Calculations on an In atom (bonded to 5 O; 3.75 Å from the defect) at an O vacancy (charge 0; the missing O was bonded to 3 In and 1 Ga; nearest metals In at 1.6 Å, In at 2.2 Å, In at 2.5 Å, Ga at 2.6 Å and Zn at 3.4 Å) in low-density amorphous InGaZnO4 (4.75 g/cm³) with r²SCAN (remark: not checked against measurements; a learned potential made the glass; with the core hole its sign may differ) yield an initial-state In 1s binding energy relative to the average for indium in the defect-free film of -0.18 eV and an initial-state ΔBE(In 1s) vs. the same atom without the defect of -0.19 eV. With r²SCAN, we obtain for an In atom (bonded to 5 O; to 6 O without the defect; 2.69 Å from the defect) at an O vacancy (charge 0; the missing O was bonded to 2 In and 1 Zn; nearest metals In at 2.0 Å, Zn at 2.1 Å, In at 2.6 Å, In at 2.7 Å and Ga at 3.4 Å) in amorphous InGaZnO_x (In/Ga/Zn molar ratio 3/1/1) (remark: not checked against measurements; a learned potential made the glass; it may ionize in a larger cell; with the core hole its sign may differ) an initial-state In 1s binding energy relative to the average for indium in the defect-free film of 0.82 eV and an initial-state ΔBE(In 1s) vs. the same atom without the defect of 0.03 eV. Calculations on an In atom (bonded to 5 O; 3.85 Å from the defect) at an O vacancy (charge 0; the missing O was bonded to 3 In and 1 Zn; nearest metals Zn at 1.7 Å, In at 2.1 Å, In at 2.1 Å, In at 2.6 Å and In at 3.5 Å) in amorphous InGaZnO_x (In/Ga/Zn molar ratio 2/1/1) with r²SCAN (remark: not checked against measurements; a learned potential made the glass; with the core hole its sign may differ) yield an initial-state In 1s binding energy relative to the average for indium in the defect-free film of 0.04 eV and an initial-state ΔBE(In 1s) vs. the same atom without the defect of -0.03 eV. With r²SCAN, we obtain for an In atom (bonded to 5 O; 2.55 Å from the defect) at interstitial H (charge -1; as a hydroxyl; nearest metals In at 2.6 Å, In at 2.7 Å, In at 2.8 Å, In at 2.8 Å and Zn at 3.1 Å) in amorphous In-Ga-Zn oxide (In:Ga:Zn = 4:2:3) (remark: not checked against measurements; a learned potential made the glass; it may ionize in a larger cell; metals trap two of the electrons, and in HSE06 such forms are almost never as stable as charge +1; includes a lasting rearrangement of the glass; without the cell's charged background, about 0.2 eV higher per unit of positive charge; with the core hole its sign may differ) an initial-state In 1s binding energy relative to the average for indium in the defect-free film of 0.10 eV and an initial-state ΔBE(In 1s) vs. the same atom without the defect of -0.11 eV.